First-principles data

Ag1 Cd1 In1 Se3 (Cm, no. 8)
functional: HSE06 with spin-orbit coupling where it matters, at 300 K
density-of-states mass of the holes in HSE06: 1.19 mₑ

As3 Cd2 P1 Si2 (C2, no. 5)
functional: HSE06 with spin-orbit coupling where it matters, at 300 K
density-of-states mass of the holes in HSE06: 0.33 mₑ

As2 K2 S6 Sn1 (P-3, no. 147)
functional: HSE06 with spin-orbit coupling where it matters, at 300 K
density-of-states mass of the holes in HSE06: 6.76 mₑ
density-of-states mass of the electrons in HSE06: 0.50 mₑ

defect chalcopyrite cadmium indium telluride, carriers: holes
functional: HSE06 with spin-orbit coupling where it matters, at 300 K
density-of-states mass of the holes in HSE06: 0.46 mₑ